Compound	Symmetry	Case	Method	Result
MoSe2 (molybdenum selenide)	P21/m, No. 11	ε_biax = -3.6% in the (001) plane	PBEsol+DMFT	largest paramagnetic-state d-shell local moment at long times 0.086 μB; largest instantaneous d-electron local moment 1.728 μB; mass enhancement m*/m 1.055
FeSi-type RuSi	-	ε_biax = -0.75% in the (111) plane	PBEsol+DMFT	largest paramagnetic-state d-shell local moment at long times 0.054 μB; largest instantaneous d-electron local moment 1.415 μB
MgCu2WN4	I-42m	+3% uniaxial strain along [100], other dimensions held	PBEsol+DMFT	largest paramagnetic-state d-shell local moment at long times 0.023 μB; largest instantaneous d-electron local moment 0.470 μB; mass enhancement m*/m 1.011
intermetallic TiTaNiAl5	P4/mmm, No. 123	-	PBEsol+DMFT	largest paramagnetic-state d-shell local moment at long times 0.405 μB; largest instantaneous d-electron local moment 1.691 μB; mass enhancement m*/m 1.363
intermetallic TaFe6In	P4/mmm, No. 123	-	PBEsol+DMFT	largest paramagnetic-state d-shell local moment at long times 1.657 μB; largest instantaneous d-electron local moment 2.237 μB
Ti5Mo4Al	P4/mmm	-	PBEsol+DMFT	largest paramagnetic-state d-shell local moment at long times 0.219 μB; largest instantaneous d-electron local moment 1.800 μB; mass enhancement m*/m 1.153
FeGaO3 (iron gallium oxide)	P63/mmc, No. 194	-	PBEsol+DMFT	largest paramagnetic-state d-shell local moment at long times 4.768 μB; largest instantaneous d-electron local moment 4.789 μB
TiAgAl3	P3m1	at 20 GPa	PBEsol+DMFT	largest paramagnetic-state d-shell local moment at long times 0.230 μB; largest instantaneous d-electron local moment 1.711 μB; mass enhancement m*/m 1.147